DFT results

crystal & symmetry & case & method & remark & formation energy per atom [eV/atom] & lab value \\
\hline
InNbC2 & #186 & - & RPBE & - & 0.45 & - \\
Li2NbAsO6 & R-3 & - & PBE & - & -2.03 & - \\
La2TiRuO6 & P4/mmm & - & PBEsol & doubtful: it includes the strain energy of another functional's geometry & -2.73 & - \\
Ge2SnSe2Te & #139 & - & PBE & - & -0.22 & - \\
FeNiAgPb & #99 & - & PET-OMat-S (machine-learned potential) & - & 0.43 & - \\
In3P2As & #31 & - & PET-MAD-S 1.6 (machine-learned potential) & - & -0.37 & - \\
half-Heusler YbPdBi & - & - & PBE & - & -0.79 & - \\
Cu2PdSn & #225 & - & rSCAN & doubtful: it includes the strain energy of another functional's geometry & -0.12 & - \\
ordered In0.75Al0.25Sb & #38 & - & PET-MAD-S 1.6 (machine-learned potential) & - & -0.23 & - \\
In5PSb4 & R3m & - & PET-OMAD-S (machine-learned potential) & - & -0.07 & - \\
SmY & #194 & - & MACE-MPA-0 (machine-learned potential) & not the ground state & -0.01 & - \\
SbB3N4 & #25 & - & rev-vdW-DF2 & - & -0.09 & - \\
Ni5Te8 & #12 & - & r2SCAN+rVV10 & doubtful: it includes the strain energy of another functional's geometry & -0.23 & - \\
ScCoGa5 & #123 & - & PBE & - & -0.44 & - \\
Al3AsSb2 & #115 & - & PBE & - & -0.24 & - \\
Er6Ni16Al7 & #225 & - & PBE & - & -0.59 & - \\
InAl2NSb2 & I-4m2 & - & r2SCAN & doubtful: it includes the strain energy of another functional's geometry & -0.10 & - \\
sodium bismuth sulfide (NaBiS2) & #65 & - & PET-OMAD-S (machine-learned potential) & - & -0.77 & - \\
CuPbAl2S5 & P3m1 & - & LDA & doubtful: it includes the strain energy of another functional's geometry & -0.74 & - \\
BAlN2 & #5 & - & PBEsol & - & -1.17 & - \\
linnaeite (tricobalt tetrasulfide) & - & - & PBEsol & - & -0.57 & formation enthalpy -347.5 kJ/mol (linnaeite, 298 K) \\
BaTaTe3 & P63/mmc & - & PBEsol & - & -0.81 & - \\
TiWN2 & #166 & - & PBE & - & -0.79 & - \\
Ag2TaNbO6 & R3 & - & LDA & doubtful: it includes the strain energy of another functional's geometry & -2.17 & - \\
Mo3SSe5 & P3m1 & - & optB88-vdW & - & -0.48 & - \\
SnGe & I-4m2 & - & r2SCAN & doubtful: it includes the strain energy of another functional's geometry & 0.27 & - \\
ordered InP0.8As0.2 & #160 & - & PBEsol & - & -0.20 & - \\
Cd6SnSe7 & #139 & - & r2SCAN+SOC & doubtful: it includes the strain energy of another functional's geometry & -0.61 & - \\
K2Li2OI2 & #139 & - & PBEsol+D3 & - & -1.64 & - \\
ordered MoS0.5Se1.5 & #164 & P-3m1 chemical order, 20% hetero-pairs & rev-vdW-DF2 & doubtful: it includes the strain energy of another functional's geometry & -0.72 & - \\
Li5As & #155 & - & PBE & - & -0.31 & - \\
Rb4PCl & #187 & - & r2SCAN & doubtful: it includes the strain energy of another functional's geometry & -0.85 & - \\